DFT results

When NaRb2SbBr6 (Fm-3m) is calculated with HSEsol, the net magnetic moment μ is 0.0 μB/atom.

We ran r2SCAN on Nb2Ti3C (I4/mmm) and found that its net magnetic moment μ is 0.0 μB/atom.

We ran r2SCAN+rVV10 on γ-Li3PS4 and found that its net magnetic moment μ is 0.0 μB/atom.

We ran r2SCANh on HfCs2S3 (Cmcm) and found that its net magnetic moment μ is 0.0 μB/atom.

When TaO2Cl (P4/mmm) is calculated with r2SCAN+rVV10, the net magnetic moment μ is 0.0 μB/atom.

We ran r2SCAN on AlOHF2 (P1) and found that its net magnetic moment μ is 0.0 μB/atom.

When CrFe2O4 (Imma) is calculated with r2SCAN+U, the net magnetic moment μ is 0.1 μB/atom. Measurements on CrFe2O4 (spinel, Fd-3m) find a saturation moment per atom of 0.343 μB (4 K).

We ran PBE on IrSmGe (Pnma) (remark: 4f moments left out) and found that its net magnetic moment μ is 0.0 μB/atom.

We ran r2SCAN+rVV10 on VMnSb2 (P-3m1) and found that its net magnetic moment μ is 0.2 μB/atom.

We ran r2SCAN on Li7B4AsO12 (P2) and found that its net magnetic moment μ is 0.0 μB/atom.

When MoSrF6 (I4/m) is calculated with r2SCAN, the net magnetic moment μ is 0.0 μB/atom.

When Ni9Si2O15 (P1) is calculated with r2SCAN+U, the net magnetic moment μ is 0.1 μB/atom.